Simulation summary

Task: estimate the r²SCAN result for a neutral Ir-on-Sc antisite (Ir_Sc) in Ga5IrSc3 (P31m) (27-atom cell).
Answer: mean outward relaxation of the nearest neighbours around the defect -0.035 Å and max. displacement of host atoms 0.270 Å